Computed values

crystal	system	functional	remark	Huang Rhys factor (charge +5, from the geometry of charge +6)
wurtzite ZnO	substitutional C impurity at the O site, M_tot = 0 μ_B at q = +6, M_tot = 1 μ_B at q = +5, metastable state at q = +6	DD-r2SCAN	one charge is never the lowest (negative U); an unsure charge correction; one vibration describes it poorly; from an extrapolated curve; such values missed their lab check	66